DFT results

## monoclinic hafnium oxide [P21/c, no. 14], Re(Hf), μ_tot(q = -2) = 1 μB, μ_tot(q = -3) = 0 μB, q = -2 in a metastable atomic configuration
HISS + one-dimensional multiphonon theory with HSE06 coupling results
remark: one charge is never the lowest (negative U); such values missed their lab check badly, and real capture can be far faster
electron-capture cross section of the -2 charge state at 300 K, direct multiphonon process: 2.2e-18 cm²